Within r2SCAN+U, Os$_2$K$_2$O$_9$ [P$\bar{1}$] is found to have a volume of 15.6 Å³/atom.

NbCrC [P4/nmm] was studied in r²SCAN, where its volume equals 12.1 Å³/atom.

Within r²SCAN, ScFe [Pm-3m] is found to have a volume of 17.0 Å³/atom.

Y$_3$C [C2/m] was studied in r2SCAN+D4, where its volume equals 25.8 Å³/atom.